First-principles data

We ran DFT-r2SCAN on Li3Zr8N12 in Cmmm and found that its bulk modulus is 184 GPa.
We ran DFT-r2SCAN on Mg3Ga2SiO8 in P4332 and found that its bulk modulus is 198 GPa.